Compound, Space group, Case, Method, Remark, ²⁹Si principal hyperfine coupling constant (smallest in magnitude) [MHz], Median-magnitude eigenvalue of A(²⁹Si) [MHz], ²⁹Si HF tensor principal value Aii (largest in magnitude) [MHz]
HfSiO4, I41/amd, "Sn atom occupying a Hf lattice site, charge +1, spin 1/2, about C1 symmetry, nucleus: Si with 4 O at 1.61 to 1.66 Å, 2.94 Å from the atom with the most spin", HSE, the isotropic part lacks core polarization, 11.3, 12.8, 13.1